At the PET-MAD-S 1.6+D3(BJ) (machine-learned potential) level, Sb on the Pb site (SbPb) in tetragonal CaPb₄S₅ (No. 87) (1 out of 12) shows a substitution energy E_sub of 1.71 eV.
At the PET-OMat-S+D3(BJ) (machine-learned potential) level, a sheet of Ti2Sn3S4Se6 (Cm) (1 layer) shows a ΔHf of -0.62 eV per atom.
At the DFT-LDA level, the (100) surface of In4SbSe3 (I4/mmm) (8.8 Å film) (remark: doubtful: it includes the strain energy of another functional's geometry) shows an E_surf of 0.47 J/m^2.
According to HISS, rhombohedral Pd₃CuO₆ (No. 146) has a DOS within ~0.4 eV of EF of 0.302 states/eV per atom.